DFT results

formula  system  method  remark  log10 rate ratio of uptake, H-terminated SiGe versus SiO2, at 400 °C  log10 rate ratio of uptake, H-terminated SiGe versus SiO2, at 500 °C  log10 rate ratio of uptake, H-terminated SiGe versus SiO2, at 600 °C
fully H-terminated Si0.5Ge0.5(100)-(2×1), every dimer atom bearing one H, relative to amorphous SiO2 carrying 4.1 OH per nm²  initial uptake of Si3H8 with no inhibitor, precursor partial pressure 10 Pa  transition-state theory on HSE06-D3(BJ)//r2SCAN+rVV10 (no better than guessing on published processes)  r2SCAN+rVV10 missed its lab check on sticking probabilities; first steps on ideal surfaces, not a film's selectivity; one patch of a glass that a learned potential made; the slab has a lower form; this approach missed its lab check on selectivity  -2.0  -1.6  -1.3